Calculated properties

Li-Ta-Ir-Ga compound LiTaIrGa (space group No. 216) by HSE -> theoretical minimum direct band gap 2.106 eV, orientationally averaged effective hole mass (harmonic average) 0.327 m0
Sc-Pd-Cu-Sn compound ScPdCuSn (space group No. 216) by GGA-PBEsol (remark: without LO-TO splitting) -> top zone-centre optical mode 220 cm⁻¹